Q: What does r2SCAN give for the interstitial-substitutional C-Cl pair (Cl on the Cu site) in cubic Cu (copper) (No. 225) (108-site supercell, pair distance 2.74 Å, no shared host neighbors, C coordinated to 5 Cu) (remark: not checked against measurements)?
A: The binding energy (positive if they attract) is -0.288 eV.

Task: estimate the r2SCAN+rVV10 result for single Al atom on freestanding pristine monolayer 1T-HfSe2 (remark: this method missed its lab check).
Answer: binding energy (at its deepest site, against the free atom, positive if bound) 2.27 eV and energy relative to bulk Al (at its deepest site) 1.47 eV

Q: What does HSE06+rVV10 on r2SCAN+rVV10 geometries give for single Pd atom on freestanding pristine monolayer 1T-PtS2 (remark: the same calculation in r2SCAN+rVV10 missed its lab check)?
A: The binding energy (at its deepest site, against the free atom, positive if bound) is 2.12 eV and the energy relative to the free atom (at the transition state for passing through) is 1.63 eV.

Q: What does RPBE on r2SCAN+rVV10 geometries give for single Ni atom on defective monolayer h-BN (free-standing, single B vacancy) (remark: the same calculation in r2SCAN+rVV10 missed its lab check)?
A: The binding energy (at its deepest site, against the free atom, positive if bound) is 7.30 eV, the energy relative to the free atom (at the transition state for passing through) is -6.42 eV, the energy relative to an adatom on the pristine sheet (at its deepest site) is -6.87 eV and the energy relative to an adatom on the pristine sheet (at the transition state for passing through) is -5.99 eV.

Q: What does PBEsol on rescaled r2SCAN geometries give for interstitial H paired with Si substituting for Al in cubic Al (aluminum) (No. 225) (108-site supercell, pair separation 4.36 Å, 1 common host neighbor, H coordinated by 4 Al) (remark: not checked against measurements; takes r2SCAN's k-mesh correction, which is too large for this functional)?
A: The binding energy (positive if they attract) is 0.004 eV.

Task: estimate the RPBE on r2SCAN+rVV10 geometries result for Na adatom on free-standing 1L 1H-MoSe2 with one top-face Se atom exchanged for O (remark: the same calculation in r2SCAN+rVV10 missed its lab check).
Answer: binding energy (at its deepest site, against the free atom, positive if bound) 1.00 eV, energy relative to the free atom (at the transition state for passing through) 4.34 eV, energy relative to an adatom on the pristine sheet (at its deepest site) -0.46 eV and energy relative to an adatom on the pristine sheet (at the transition state for passing through) 4.89 eV

Task: estimate the rev-vdW-DF2 on r2SCAN+rVV10 geometries result for single Y atom on unsupported graphene with a six-carbon hole (one ring) functionalized with H, one per rim atom on all 6 rim atoms (remark: the same calculation in r2SCAN+rVV10 missed its lab check).
Answer: binding energy (at its deepest site, against the free atom, positive if bound) 2.15 eV, energy relative to the free atom (at the transition state for passing through) -1.01 eV, energy relative to an adatom on the pristine sheet (at its deepest site) -0.46 eV and energy relative to an adatom on the pristine sheet (at the transition state for passing through) 0.68 eV

Q: What does r2SCAN+rVV10 give for Ni/InSe monolayer with one upper-face Se monovacancy (one Ni atom, no substrate) (remark: this method missed its lab check)?
A: The binding energy (at its deepest site, against the free atom, positive if bound) is 4.98 eV, the energy relative to the free atom (at the transition state for passing through) is -2.69 eV, the energy relative to bulk Ni (at its deepest site) is -0.13 eV and the energy relative to bulk Ni (at the transition state for passing through) is 2.16 eV.

Task: estimate the PBEsol on rescaled r2SCAN geometries result for interstitial nitrogen paired with off-centre substitutional oxygen on the iridium site in cubic Ir (iridium) (No. 225) (periodic simulation cell of 108 sites) (remark: not checked against measurements; may include binding to the vacancy beside O; the interaction reaches far, so further shells and periodic images may matter).
Answer: binding energy (of the most stable configuration found, positive if they attract) 0.976 eV

Task: estimate the RPBE on rescaled r2SCAN geometries result for interstitial C paired with Al substituting for Rh in cubic Rh (rhodium metal) (No. 225) (supercell of 108 sites, pair distance 2.17 Å, 4 shared host neighbours, C with 5 neighbouring Rh) (remark: not checked against measurements).
Answer: binding energy (positive if they attract) -0.317 eV

Q: What does rev-vdW-DF2 on r2SCAN+rVV10 geometries give for W single atom on defective free-standing 1H-MoSe2 monolayer with a four-atom vacancy (1 Mo + 3 neighbouring Se) cut from the upper side (remark: the same calculation in r2SCAN+rVV10 missed its lab check)?
A: The binding energy (at its deepest site, against the free atom, positive if bound) is 8.84 eV, the energy relative to the free atom (at the transition state for passing through) is -6.31 eV, the energy relative to an adatom on the pristine sheet (at its deepest site) is -7.10 eV and the energy relative to an adatom on the pristine sheet (at the transition state for passing through) is -4.57 eV.

Q: What does rev-vdW-DF2 on r2SCAN+rVV10 geometries give for an Al adatom on a free-standing 1H-MoS2 monolayer with a single top-side S vacancy, biaxially stretched by 4% (remark: the same calculation in r2SCAN+rVV10 missed its lab check)?
A: The binding energy (at its deepest site, against the free atom, positive if bound) is 3.29 eV, the energy relative to the free atom (at the transition state for passing through) is -0.60 eV, the energy relative to an adatom on the pristine sheet (at its deepest site) is -1.21 eV and the energy relative to an adatom on the pristine sheet (at the transition state for passing through) is 1.48 eV.

Task: estimate the r2SCAN+rVV10 result for one Pd atom on suspended single-layer 1H-WSe2 with two vertically aligned Se vacancies, one per face (remark: this method missed its lab check).
Answer: binding energy (at its deepest site, against the free atom, positive if bound) 4.31 eV, energy relative to the free atom (at the transition state for passing through) -1.35 eV, energy relative to bulk Pd (at its deepest site) 0.13 eV, energy relative to bulk Pd (at the transition state for passing through) 3.09 eV, energy relative to an adatom on the pristine sheet (at its deepest site) -2.05 eV and energy relative to an adatom on the pristine sheet (at the transition state for passing through) 0.91 eV

Q: What does HSE06+rVV10 on r2SCAN+rVV10 geometries give for a single Sr atom on freestanding graphene with a four-atom vacancy (one C atom and its three neighbours missing) (remark: the same calculation in r2SCAN+rVV10 missed its lab check)?
A: The binding energy (at its deepest site, against the free atom, positive if bound) is 4.27 eV, the energy relative to the free atom (at the transition state for passing through) is -2.13 eV, the energy relative to an adatom on the pristine sheet (at its deepest site) is -3.26 eV and the energy relative to an adatom on the pristine sheet (at the transition state for passing through) is -1.12 eV.

Task: estimate the rev-vdW-DF2 on r2SCAN+rVV10 geometries result for one V atom on a free-standing 1H-MoS2 sheet with an isolated Mo vacancy (remark: the same calculation in r2SCAN+rVV10 missed its lab check).
Answer: binding energy (at its deepest site, against the free atom, positive if bound) 12.44 eV, energy relative to the free atom (at the transition state for passing through) -6.40 eV, energy relative to an adatom on the pristine sheet (at its deepest site) -9.78 eV and energy relative to an adatom on the pristine sheet (at the transition state for passing through) -3.75 eV

Task: estimate the rev-vdW-DF2 on r2SCAN+rVV10 geometries result for one Pd atom on unsupported monolayer h-BN with a four-atom pore (one B and its three neighbours missing) (remark: the same calculation in r2SCAN+rVV10 missed its lab check).
Answer: binding energy (at its deepest site, against the free atom, positive if bound) 3.88 eV and energy relative to an adatom on the pristine sheet (at its deepest site) -2.77 eV